DFT results

r²SCAN predicts that orthorhombic ScHfIr2 (Cmmm, orthorhombic) has an electron-phonon coupling parameter of 0.350 and an electron mean free path λ (300 K) of 12.74 nm.